{"formula": "amorphous Ga-Zn-O with Ga:Zn = 1:5", "case": "O atom (bonded to 4 Zn; 3.20 Å from the defect) at an O vacancy (charge +2; the missing O was bonded to 1 Ga and 3 Zn; nearest metals Zn at 2.0 Å, Zn at 2.4 Å, Zn at 2.6 Å, Ga at 2.6 Å and Zn at 3.0 Å)", "xc": "HSE06 on r²SCAN geometries", "remark": "such values missed their lab check; a learned potential made the glass", "C_Q(¹⁷O) [MHz]": 2.38}